{"compound": "InSeS", "space_group": "#14", "system": "neutral selenium vacancy, 24-atom supercell, referenced to the pure elements", "method": "GGA-PBEsol", "formation energy E_f [eV]": 0.94}